DFT (r2SCAN) predicts that the (101̄) face of Y₃In₅S₁₂ [P2₁/m] (top layer half a plane of Y, then InS) has a calculated E_gap at the surface of 1.41 eV.
r2SCAN+rVV10 predicts that the (011) surface of C8H8Cu2N8 [P21/c] (ending in N over N2H) has a calculated E_gap at the surface of 2.46 eV.
DFT (r2SCAN) gives the (101̄1) face of BaMg₂FeH₈ [P3̄m1] (top layer half a plane of Ba, then 2 H) a calculated E_gap at the surface of 1.73 eV.
r2SCAN+U predicts that the (110) face of MnAlCrO₄ spinel [Imma] (top layer half a plane of Mn, then 2 O) has a calculated E_gap at the surface of 2.13 eV.
DFT (r2SCAN) predicts that the (101̄1) face of Ca₃Cu₂Zn₂As₄ [P3̄m1] (top layer Ca (out of CaAs), then Cu, As (out of CaAs) and As) has a calculated E_gap at the surface of 0.00 eV.
r2SCAN+U gives the (0001) face of InAlW₂O₈ [P3̄m1] (top layer half a plane of In, then O) a calculated E_gap at the surface of 3.86 eV.
DFT (r2SCAN) predicts that the (001) face of berthierite (FeSb₂S₄) (top layer S, then S and Fe) has a calculated E_gap at the surface of 0.63 eV.
DFT (r2SCAN) predicts that the (111) surface of rock-salt CdS [Fm-3m] (ending in half a plane of S over Cd) has a calculated E_gap at the surface of 0.18 eV.
DFT (r2SCAN) predicts that the (010) face of Sc₂TiO₅ [Cmc2₁] (top layer O, then O and ScTi) has a calculated E_gap at the surface of 3.27 eV.
DFT (r2SCAN) predicts that the (100) face of MgZnS₂ [Pna2₁] (top layer MgZnS₂, then MgZnS₂) has a calculated E_gap at the surface of 3.33 eV.
DFT (r2SCAN) gives the (101) surface of Mg4ZnO5 [C2/m] (ending in Mg4ZnO5 over Mg4ZnO5) a calculated E_gap at the surface of 3.53 eV.
r2SCAN+U predicts that the (100) face of ZnNiP₄O₁₂ [C2/c] (top layer O (out of PO), then half a plane of Ni, O, P (out of PO) and O) has a calculated E_gap at the surface of 2.65 eV.
r2SCAN+U gives the (101) face of melilite-type Ba₂FeGe₂O₇ (top layer O, then Ba, 2 O, Ge and FeO) a calculated E_gap at the surface of 1.89 eV.
r2SCAN+U gives the (210) face of cubic rubidium nickel trifluoride [Pm3̄m] (top layer half a plane of RbF, then NiF₂) a calculated E_gap at the surface of 3.26 eV.
r2SCAN+rVV10 predicts that the (100) face of MgCd₂Se₃ [Imm2] (top layer MgCd₂Se₃, then MgCd₂Se₃) has a calculated E_gap at the surface of 1.69 eV.
r2SCAN+rVV10 predicts that the (100) surface of SnN2Se2 [C2/m] (ending in Se over N) has a calculated E_gap at the surface of 0.89 eV.
r2SCAN+rVV10 predicts that the (100) face of Sr₂Ca₂SbAsO [I4mm] (top layer Sr₂Ca₂SbAsO, then Sr₂Ca₂SbAsO) has a calculated E_gap at the surface of 0.00 eV.
r2SCAN+rVV10 predicts that the (010) face of SnGeSe₂ [Pmc2₁] (top layer Sn, then 2 Se) has a calculated E_gap at the surface of 0.94 eV.
r2SCAN+rVV10 gives the (101) face of neptunium(IV) chloride [I4₁/amd] (top layer Cl, then Cl and 2 Cl) a calculated E_gap at the surface of 1.11 eV.
r2SCAN+U gives the (001) face of CrNbF₆ [I4/mmm] (top layer F, then CrNbF₄) a calculated E_gap at the surface of 0.93 eV.
DFT (r2SCAN) predicts that the (001) face of CuCo(PO₄)₂ [P2₁/m] (top layer O, then P) (remark: The electron affinity lies outside the usual range, so it may be wrong) has a calculated E_gap at the surface of 0.15 eV.
r2SCAN+rVV10 gives the (100) face of germanium ditelluride [I4̄2d] (top layer half a plane of Te, then Ge) a calculated E_gap at the surface of 0.40 eV.
DFT (r2SCAN) gives the (20-1) surface of Bi2RuO6 [C2/m] (ending in O over O, O and RuO) a calculated E_gap at the surface of 0.00 eV.
r2SCAN+rVV10 gives the (100) face of C₇H₉BrCuN [C2/c] (top layer 2 H, then 2 H and 2 C) a calculated E_gap at the surface of 1.35 eV.